Relaxed structures from a DFT study of the reaction Ti(NMe2)4 → Ti(NMe2)3* + NMe2* (dissociative adsorption) on bare Re(0001)

They can include metastable forms and reference structures, such as a clean host or a free molecule. Learned potentials proposed many of the starting structures, and made any amorphous part.

A slab (C8H24N4Re64Ti), relaxed in r2SCAN+rVV10 with the first 32 atoms held:
101
Lattice="11.006 0 0 -5.503 9.5315 0 0 0 25" pbc="T T F"
Re 0 1.589 6
Re 2.752 1.589 6
Re 5.503 1.589 6
Re 8.255 1.589 6
Re -1.376 3.971 6
Re 1.376 3.971 6
Re 4.127 3.971 6
Re 6.879 3.971 6
Re -2.752 6.354 6
Re 0 6.354 6
Re 2.752 6.354 6
Re 5.503 6.354 6
Re -4.127 8.737 6
Re -1.376 8.737 6
Re 1.376 8.737 6
Re 4.127 8.737 6
Re 1.376 0.794 8.226
Re 4.127 0.794 8.226
Re 6.879 0.794 8.226
Re 9.63 0.794 8.226
Re 0 3.177 8.226
Re 2.752 3.177 8.226
Re 5.503 3.177 8.226
Re 8.255 3.177 8.226
Re -1.376 5.56 8.226
Re 1.376 5.56 8.226
Re 4.127 5.56 8.226
Re 6.879 5.56 8.226
Re -2.752 7.943 8.226
Re 0 7.943 8.226
Re 2.752 7.943 8.226
Re 5.503 7.943 8.226
Re -0.003 1.586 10.506
Re 8.257 1.586 10.506
Re -1.376 3.973 10.501
Re 1.39 3.963 10.526
Re 6.864 3.964 10.526
Re -2.752 6.354 10.505
Re 0 6.354 10.505
Re 2.751 6.356 10.505
Re 5.503 6.356 10.505
Re -4.131 8.735 10.505
Re 1.379 8.735 10.505
Re 4.127 8.737 10.519
Re -1.376 8.754 10.528
Re 2.769 1.599 10.563
Re 5.486 1.599 10.563
Re 4.127 3.948 10.56
Re 1.341 0.778 12.567
Re 6.913 0.778 12.567
Re 9.63 0.786 12.603
Re -0.021 3.176 12.583
Re 8.275 3.176 12.583
Re -1.376 5.555 12.6
Re 1.366 5.572 12.586
Re 4.127 5.591 12.562
Re 6.888 5.572 12.586
Re -2.762 7.932 12.585
Re 0.011 7.932 12.585
Re 2.762 7.947 12.597
Re 5.492 7.947 12.597
Re 2.705 3.196 12.748
Re 5.549 3.196 12.748
Re 4.127 0.756 12.752
H 1.382 5.268 14.925
H 6.867 5.271 14.924
H -2.529 8.061 14.898
H -0.218 8.065 14.901
N 4.127 0.311 14.967
N 2.381 3.399 14.954
N 5.872 3.399 14.954
H 2.023 0.015 15.115
H 6.231 0.021 15.119
H 3.141 5.383 15.144
H 5.107 5.381 15.144
H 1.172 1.668 15.213
H 7.088 1.672 15.211
Ti 4.127 2.357 15.151
H 0.284 3.188 15.174
H 7.97 3.195 15.174
C 2.268 4.786 15.402
C 5.983 4.786 15.402
C -2.543 9.067 15.385
C -0.208 9.07 15.387
C 1.22 2.709 15.523
C 7.036 2.713 15.522
H 2.091 4.845 16.484
H 6.16 4.846 16.483
H -2.544 8.87 16.464
H -0.208 8.874 16.467
H 1.242 2.759 16.621
H 7.014 2.762 16.62
N 4.125 2.302 17.131
H 4.127 4.42 17.152
H 4.125 0.266 17.676
C 4.124 3.57 17.833
C 4.119 1.255 18.122
H 3.237 3.672 18.48
H 5.005 3.67 18.488
H 3.23 1.321 18.772
H 4.996 1.324 18.787

A slab (C8H24N4Re64Ti), relaxed in r2SCAN+rVV10 with the first 32 atoms held:
101
Lattice="11.006 0 0 -5.503 9.5315 0 0 0 25" pbc="T T F"
Re 0 1.589 6
Re 2.752 1.589 6
Re 5.503 1.589 6
Re 8.255 1.589 6
Re -1.376 3.971 6
Re 1.376 3.971 6
Re 4.127 3.971 6
Re 6.879 3.971 6
Re -2.752 6.354 6
Re 0 6.354 6
Re 2.752 6.354 6
Re 5.503 6.354 6
Re -4.127 8.737 6
Re -1.376 8.737 6
Re 1.376 8.737 6
Re 4.127 8.737 6
Re 1.376 0.794 8.226
Re 4.127 0.794 8.226
Re 6.879 0.794 8.226
Re 9.63 0.794 8.226
Re 0 3.177 8.226
Re 2.752 3.177 8.226
Re 5.503 3.177 8.226
Re 8.255 3.177 8.226
Re -1.376 5.56 8.226
Re 1.376 5.56 8.226
Re 4.127 5.56 8.226
Re 6.879 5.56 8.226
Re -2.752 7.943 8.226
Re 0 7.943 8.226
Re 2.752 7.943 8.226
Re 5.503 7.943 8.226
Re 0.014 1.58 10.525
Re 5.489 1.578 10.524
Re 8.255 1.585 10.504
Re -1.381 3.975 10.499
Re 1.39 3.966 10.522
Re 4.111 3.965 10.524
Re 6.884 3.975 10.497
Re -2.751 6.349 10.499
Re 0.002 6.356 10.502
Re 2.752 6.359 10.524
Re 5.5 6.357 10.504
Re 1.38 8.736 10.524
Re 4.126 8.737 10.527
Re -4.128 8.753 10.525
Re -1.374 8.753 10.522
Re 2.751 1.588 10.595
Re 6.898 0.799 12.591
Re 9.611 0.803 12.59
Re 0 3.185 12.556
Re 5.504 3.178 12.552
Re 8.254 3.195 12.594
Re -1.387 5.554 12.601
Re 1.358 5.58 12.586
Re 4.141 5.576 12.591
Re 6.894 5.551 12.594
Re -2.745 7.939 12.556
Re 0.008 7.918 12.586
Re 2.749 7.942 12.61
Re 5.501 7.922 12.59
Re 1.331 0.769 12.762
Re 4.177 0.762 12.757
Re 2.749 3.237 12.757
H 6.634 0.667 14.917
H 9.837 0.678 14.898
H 3.9 5.405 14.929
H 5.505 8.181 14.902
N 0.952 0.55 14.977
N 4.513 0.585 14.959
N 2.764 3.613 14.96
Ti 2.73 1.575 15.177
H -0.346 2.231 15.16
H 5.844 2.239 15.171
H 0.662 3.78 15.247
H 4.863 3.931 15.171
H 1.517 5.317 15.169
H -3.744 8.117 15.163
H -1.9 8.215 15.245
H -0.142 8.183 15.167
C -0.303 1.173 15.402
C 5.773 1.179 15.41
C 3.911 4.401 15.415
C -4.639 8.683 15.405
C 1.587 4.274 15.536
C -1.009 8.766 15.535
H -0.483 1.045 16.478
H 5.922 1.034 16.488
H 3.861 4.593 16.495
H -4.838 8.595 16.481
H 1.657 4.301 16.632
H -0.95 8.812 16.631
N 2.692 1.549 17.15
H 4.53 2.602 17.162
H 0.921 0.548 17.695
C 3.799 2.175 17.847
C 1.787 1.024 18.143
H 4.331 1.453 18.488
H 3.452 2.987 18.506
H 2.284 0.278 18.784
H 1.421 1.819 18.812

A slab (C8H24N4Re64Ti), relaxed in r2SCAN+rVV10 with the first 32 atoms held:
101
Lattice="11.006 0 0 -5.503 9.5315 0 0 0 25" pbc="T T F"
Re 0 1.589 6
Re 2.752 1.589 6
Re 5.503 1.589 6
Re 8.255 1.589 6
Re -1.376 3.971 6
Re 1.376 3.971 6
Re 4.127 3.971 6
Re 6.879 3.971 6
Re -2.752 6.354 6
Re 0 6.354 6
Re 2.752 6.354 6
Re 5.503 6.354 6
Re -4.127 8.737 6
Re -1.376 8.737 6
Re 1.376 8.737 6
Re 4.127 8.737 6
Re 1.376 0.794 8.226
Re 4.127 0.794 8.226
Re 6.879 0.794 8.226
Re 9.63 0.794 8.226
Re 0 3.177 8.226
Re 2.752 3.177 8.226
Re 5.503 3.177 8.226
Re 8.255 3.177 8.226
Re -1.376 5.56 8.226
Re 1.376 5.56 8.226
Re 4.127 5.56 8.226
Re 6.879 5.56 8.226
Re -2.752 7.943 8.226
Re 0 7.943 8.226
Re 2.752 7.943 8.226
Re 5.503 7.943 8.226
Re 0.013 1.58 10.524
Re 5.489 1.578 10.524
Re 8.255 1.585 10.504
Re -1.381 3.975 10.499
Re 1.39 3.965 10.522
Re 4.111 3.965 10.524
Re 6.884 3.975 10.497
Re -2.751 6.348 10.5
Re 0.002 6.356 10.502
Re 2.752 6.358 10.524
Re 5.5 6.357 10.504
Re 1.38 8.736 10.524
Re 4.126 8.737 10.527
Re -4.128 8.753 10.524
Re -1.374 8.753 10.522
Re 2.75 1.588 10.595
Re 6.899 0.798 12.591
Re 9.611 0.803 12.59
Re -0.001 3.184 12.556
Re 5.505 3.177 12.553
Re 8.253 3.195 12.595
Re -1.387 5.554 12.601
Re 1.357 5.58 12.586
Re 4.141 5.575 12.592
Re 6.894 5.551 12.595
Re -2.746 7.939 12.556
Re 0.009 7.918 12.586
Re 2.749 7.941 12.609
Re 5.5 7.922 12.59
Re 1.33 0.768 12.762
Re 4.178 0.762 12.759
Re 2.748 3.237 12.757
H 6.629 0.68 14.939
H 9.838 0.673 14.91
H 3.889 5.413 14.922
H 5.505 8.18 14.906
N 0.953 0.548 14.978
N 4.509 0.587 14.96
N 2.762 3.615 14.958
Ti 2.728 1.577 15.177
H -0.347 2.227 15.167
H 5.831 2.248 15.176
H 0.659 3.776 15.238
H 4.859 3.944 15.172
H 1.511 5.315 15.174
H -3.742 8.115 15.153
H -1.896 8.212 15.241
H -0.137 8.191 15.178
C -0.301 1.17 15.41
C 5.762 1.189 15.421
C 3.904 4.41 15.412
C -4.635 8.681 15.403
C 1.581 4.27 15.534
C -1.011 8.769 15.537
H -0.474 1.042 16.487
H 5.897 1.051 16.502
H 3.851 4.608 16.49
H -4.826 8.589 16.481
H 1.647 4.29 16.631
H -0.961 8.818 16.634
N 2.691 1.56 17.152
H 4.517 2.632 17.171
H 0.935 0.53 17.692
C 3.785 2.204 17.853
C 1.79 1.024 18.143
H 4.319 1.493 18.505
H 3.423 3.017 18.502
H 2.296 0.291 18.792
H 1.405 1.817 18.805

A slab (C8H24N4Re64Ti), relaxed in r2SCAN+rVV10 with the first 32 atoms held:
101
Lattice="11.006 0 0 -5.503 9.5315 0 0 0 25" pbc="T T F"
Re 0 1.589 6
Re 2.752 1.589 6
Re 5.503 1.589 6
Re 8.254 1.589 6
Re -1.376 3.971 6
Re 1.376 3.971 6
Re 4.127 3.971 6
Re 6.879 3.971 6
Re -2.752 6.354 6
Re 0 6.354 6
Re 2.752 6.354 6
Re 5.503 6.354 6
Re -4.127 8.737 6
Re -1.376 8.737 6
Re 1.376 8.737 6
Re 4.127 8.737 6
Re 1.376 0.794 8.226
Re 4.127 0.794 8.226
Re 6.879 0.794 8.226
Re 9.63 0.794 8.226
Re 0 3.177 8.226
Re 2.752 3.177 8.226
Re 5.503 3.177 8.226
Re 8.254 3.177 8.226
Re -1.376 5.56 8.226
Re 1.376 5.56 8.226
Re 4.127 5.56 8.226
Re 6.879 5.56 8.226
Re -2.752 7.943 8.226
Re 0 7.943 8.226
Re 2.752 7.943 8.226
Re 5.503 7.943 8.226
Re -0.003 1.586 10.506
Re 8.258 1.586 10.506
Re -1.376 3.971 10.5
Re 1.389 3.963 10.525
Re 6.865 3.963 10.524
Re -2.752 6.354 10.504
Re 0 6.354 10.503
Re 2.752 6.355 10.506
Re 5.503 6.356 10.506
Re -4.131 8.735 10.505
Re 1.38 8.735 10.505
Re 4.127 8.737 10.52
Re -1.376 8.753 10.528
Re 2.768 1.599 10.563
Re 5.487 1.599 10.563
Re 4.127 3.948 10.562
Re 1.341 0.779 12.567
Re 6.914 0.778 12.566
Re 9.63 0.786 12.604
Re -0.02 3.175 12.583
Re 8.275 3.175 12.583
Re -1.376 5.555 12.596
Re 1.366 5.571 12.586
Re 4.127 5.592 12.564
Re 6.887 5.571 12.585
Re -2.763 7.931 12.584
Re 0.012 7.93 12.583
Re 2.762 7.946 12.598
Re 5.493 7.946 12.597
Re 2.704 3.196 12.749
Re 5.55 3.195 12.748
Re 4.127 0.754 12.751
H 1.382 5.265 14.932
H 6.865 5.271 14.93
H -2.527 8.06 14.891
H -0.214 8.066 14.897
N 4.128 0.311 14.965
N 2.381 3.396 14.956
N 5.873 3.398 14.955
H 2.024 0.013 15.118
H 6.233 0.023 15.118
H 5.106 5.378 15.145
H 1.17 1.665 15.205
H 7.091 1.672 15.209
Ti 4.127 2.357 15.15
H 0.283 3.186 15.176
H 7.972 3.195 15.177
H 3.141 5.379 15.151
C 2.267 4.782 15.408
C 5.981 4.784 15.405
C -2.54 9.064 15.382
C -0.206 9.071 15.384
C 1.219 2.705 15.522
C 7.037 2.712 15.523
H 2.092 4.837 16.49
H 6.154 4.842 16.487
H -2.538 8.861 16.461
H -0.207 8.872 16.464
H 1.241 2.747 16.62
H 7.014 2.757 16.621
N 4.127 2.303 17.13
H 4.126 4.42 17.159
H 4.121 0.266 17.67
C 4.127 3.569 17.836
C 4.127 1.253 18.119
H 3.244 3.666 18.489
H 5.012 3.668 18.487
H 3.245 1.323 18.778
H 5.012 1.316 18.774

A slab (C8H24N4Re64Ti), relaxed in r2SCAN+rVV10 with the first 32 atoms held:
101
Lattice="11.006 0 0 -5.503 9.5315 0 0 0 25" pbc="T T F"
Re 0 1.589 6
Re 2.752 1.589 6
Re 5.503 1.589 6
Re 8.255 1.589 6
Re -1.376 3.971 6
Re 1.376 3.971 6
Re 4.127 3.971 6
Re 6.879 3.971 6
Re -2.752 6.354 6
Re 0 6.354 6
Re 2.752 6.354 6
Re 5.503 6.354 6
Re -4.127 8.737 6
Re -1.376 8.737 6
Re 1.376 8.737 6
Re 4.127 8.737 6
Re 1.376 0.794 8.226
Re 4.127 0.794 8.226
Re 6.879 0.794 8.226
Re 9.63 0.794 8.226
Re 0 3.177 8.226
Re 2.752 3.177 8.226
Re 5.503 3.177 8.226
Re 8.255 3.177 8.226
Re -1.376 5.56 8.226
Re 1.376 5.56 8.226
Re 4.127 5.56 8.226
Re 6.879 5.56 8.226
Re -2.752 7.943 8.226
Re 0 7.943 8.226
Re 2.752 7.943 8.226
Re 5.503 7.943 8.226
Re 0.001 1.591 10.521
Re 2.767 1.576 10.524
Re 5.498 1.601 10.525
Re 8.258 1.586 10.523
Re -1.374 3.97 10.51
Re 1.373 3.974 10.51
Re 6.87 3.961 10.507
Re 0.004 6.348 10.491
Re 2.773 6.346 10.519
Re -2.742 6.354 10.491
Re 5.495 6.351 10.514
Re -4.119 8.733 10.512
Re 1.375 8.742 10.484
Re 4.126 8.745 10.511
Re 4.14 3.979 10.587
Re -1.39 8.738 10.561
Re 1.337 0.82 12.581
Re 6.881 0.772 12.587
Re 9.622 0.793 12.622
Re 0.012 3.186 12.618
Re 8.275 3.182 12.582
Re 1.382 5.524 12.574
Re -1.366 5.553 12.596
Re 6.905 5.582 12.55
Re 0.022 7.914 12.558
Re 2.744 7.965 12.566
Re 5.52 7.966 12.574
Re 4.069 0.785 12.721
Re 5.571 3.134 12.724
Re 2.754 3.152 12.651
Re 4.126 5.64 12.733
Re -2.774 7.954 12.711
N -2.04 9.018 14.448
H -0.077 8.145 14.693
H 1.643 0.514 14.907
Ti 3.901 3.856 14.921
N 5.784 3.112 14.993
N 3.907 5.882 14.967
H 7.064 4.801 15.113
H 1.777 5.813 15.056
H 2.482 7.451 15.144
C -1.035 8.293 15.237
H 6.581 1.161 15.276
H 7.867 3.246 15.321
H 4.816 1.282 15.364
H 5.943 6.329 15.355
C 2.621 6.396 15.45
H 4.859 7.718 15.385
C -3.056 9.487 15.405
C 6.944 3.808 15.546
H -1.402 7.308 15.549
C 5.742 1.79 15.626
H 0.829 2.855 15.565
C 4.95 6.652 15.653
H -3.518 8.638 15.926
H 2.896 0.633 16.143
H -0.75 8.864 16.133
N 2.708 3.334 16.322
C 1.319 3.02 16.527
H 2.574 6.353 16.549
H 6.867 3.897 16.643
H 5.82 1.876 16.72
H 4.847 6.568 16.746
H 0.795 3.838 17.046
H 1.195 2.113 17.141
H 4.467 3.843 17.373
C 3.432 3.513 17.564
H 3.501 2.581 18.146
H 2.968 4.278 18.206

A slab (C8H24N4Re64Ti), relaxed in r2SCAN+rVV10 with the first 32 atoms held:
101
Lattice="11.006 0 0 -5.503 9.5315 0 0 0 25" pbc="T T F"
Re 0 1.589 6
Re 2.752 1.589 6
Re 5.503 1.589 6
Re 8.255 1.589 6
Re -1.376 3.971 6
Re 1.376 3.971 6
Re 4.127 3.971 6
Re 6.879 3.971 6
Re -2.752 6.354 6
Re 0 6.354 6
Re 2.752 6.354 6
Re 5.503 6.354 6
Re -4.127 8.737 6
Re -1.376 8.737 6
Re 1.376 8.737 6
Re 4.127 8.737 6
Re 1.376 0.794 8.226
Re 4.127 0.794 8.226
Re 6.879 0.794 8.226
Re 9.63 0.794 8.226
Re 0 3.177 8.226
Re 2.752 3.177 8.226
Re 5.503 3.177 8.226
Re 8.255 3.177 8.226
Re -1.376 5.56 8.226
Re 1.376 5.56 8.226
Re 4.127 5.56 8.226
Re 6.879 5.56 8.226
Re -2.752 7.943 8.226
Re 0 7.943 8.226
Re 2.752 7.943 8.226
Re 5.503 7.943 8.226
Re 0.001 1.591 10.52
Re 2.768 1.576 10.524
Re 5.498 1.601 10.525
Re 8.258 1.587 10.524
Re -1.374 3.97 10.51
Re 1.373 3.973 10.51
Re 6.87 3.96 10.508
Re 0.004 6.348 10.491
Re 2.773 6.346 10.519
Re -2.742 6.353 10.491
Re 5.495 6.351 10.515
Re -4.119 8.733 10.512
Re 1.375 8.742 10.484
Re 4.127 8.745 10.511
Re 4.14 3.979 10.588
Re -1.39 8.738 10.561
Re 1.337 0.82 12.58
Re 6.881 0.772 12.587
Re 9.622 0.792 12.622
Re 0.012 3.186 12.617
Re 8.275 3.182 12.583
Re 1.382 5.525 12.573
Re -1.366 5.553 12.596
Re 6.905 5.582 12.551
Re 0.022 7.914 12.558
Re 2.744 7.965 12.566
Re 5.52 7.966 12.574
Re 4.069 0.785 12.721
Re 5.57 3.133 12.725
Re 2.754 3.153 12.651
Re 4.126 5.64 12.734
Re -2.774 7.954 12.71
N -2.042 9.018 14.448
H -0.077 8.151 14.692
H 1.636 0.506 14.905
Ti 3.9 3.858 14.921
N 5.783 3.11 14.996
N 3.908 5.884 14.969
H 7.058 4.802 15.115
H 1.778 5.813 15.054
H 2.481 7.451 15.144
C -1.037 8.291 15.236
H 6.589 1.163 15.278
H 7.867 3.25 15.316
H 4.823 1.275 15.363
H 5.943 6.337 15.355
C 2.62 6.397 15.45
H 4.854 7.723 15.391
C -3.06 9.484 15.404
H 0.809 2.867 15.531
C 6.943 3.809 15.546
H -1.4 7.304 15.541
C 5.746 1.788 15.627
C 4.949 6.656 15.655
H -3.517 8.633 15.927
H 2.889 0.634 16.141
H -0.756 8.858 16.136
N 2.687 3.331 16.304
C 1.294 3.025 16.497
H 2.572 6.353 16.548
H 6.871 3.895 16.643
H 5.822 1.873 16.721
H 4.848 6.568 16.748
H 0.772 3.844 17.016
H 1.159 2.117 17.106
H 4.439 3.827 17.375
C 3.401 3.502 17.553
H 3.461 2.567 18.132
H 2.934 4.265 18.194

A slab (C8H24N4Re64Ti), relaxed in r2SCAN+rVV10 with the first 32 atoms held:
101
Lattice="11.006 0 0 -5.503 9.5315 0 0 0 25" pbc="T T F"
Re 0 1.589 6
Re 2.752 1.589 6
Re 5.503 1.589 6
Re 8.254 1.589 6
Re -1.376 3.971 6
Re 1.376 3.971 6
Re 4.127 3.971 6
Re 6.879 3.971 6
Re -2.752 6.354 6
Re 0 6.354 6
Re 2.752 6.354 6
Re 5.503 6.354 6
Re -4.127 8.737 6
Re -1.376 8.737 6
Re 1.376 8.737 6
Re 4.127 8.737 6
Re 1.376 0.794 8.226
Re 4.127 0.794 8.226
Re 6.879 0.794 8.226
Re 9.63 0.794 8.226
Re 0 3.177 8.226
Re 2.752 3.177 8.226
Re 5.503 3.177 8.226
Re 8.254 3.177 8.226
Re -1.376 5.56 8.226
Re 1.376 5.56 8.226
Re 4.127 5.56 8.226
Re 6.879 5.56 8.226
Re -2.752 7.943 8.226
Re 0 7.943 8.226
Re 2.752 7.943 8.226
Re 5.503 7.943 8.226
Re -0.005 1.585 10.494
Re 5.488 1.583 10.524
Re 8.253 1.587 10.499
Re -1.378 3.986 10.521
Re 1.373 3.969 10.498
Re 4.112 3.971 10.526
Re 6.871 3.964 10.495
Re -0.014 6.363 10.539
Re 2.757 6.356 10.504
Re 5.508 6.354 10.502
Re -4.132 8.738 10.503
Re -1.36 8.726 10.545
Re 1.363 8.733 10.52
Re 4.126 8.738 10.515
Re 2.764 1.598 10.565
Re -2.732 6.35 10.551
Re 1.339 0.767 12.583
Re 6.881 0.798 12.578
Re 9.618 0.79 12.604
Re 0.005 3.143 12.578
Re 5.536 3.201 12.56
Re 8.249 3.151 12.579
Re 1.396 5.513 12.562
Re 4.123 5.571 12.588
Re 6.86 5.588 12.58
Re 2.771 7.939 12.582
Re 5.507 7.94 12.605
Re -2.776 7.98 12.648
Re 4.099 0.858 12.716
Re 2.775 3.191 12.718
Re -1.377 5.501 12.733
Re 0.042 7.966 12.718
N 3.456 2.12 14.465
H 5.361 3.095 14.758
H 1.632 1.067 14.856
Ti -1.582 7.256 14.899
N -1.576 5.235 14.969
N 0.288 8.026 14.98
H 7.304 5.284 15.092
H 1.578 6.343 15.081
H 6.606 0.439 15.245
H 8.022 3.654 15.17
H 4.84 0.336 15.326
C 4.429 2.843 15.3
H 0.47 4.77 15.278
H 2.375 7.904 15.287
C 2.424 1.621 15.383
H -0.63 3.397 15.384
C 8.158 4.71 15.473
C 1.457 7.334 15.518
H -4.687 8.187 15.511
C -0.515 4.467 15.626
C 0.256 9.352 15.597
H 4.005 3.781 15.676
H 1.94 2.451 15.914
H 2.855 0.923 16.114
H 4.745 2.231 16.158
N -2.796 7.784 16.285
C -4.194 8.064 16.478
H 8.131 4.754 16.572
H 1.393 7.239 16.614
H -0.568 4.574 16.72
H 0.33 9.277 16.692
H 6.311 7.246 17.021
H -4.348 8.984 17.065
H -1.036 7.335 17.365
C -2.079 7.646 17.537
H -2.036 8.591 18.1
H -2.534 6.886 18.191
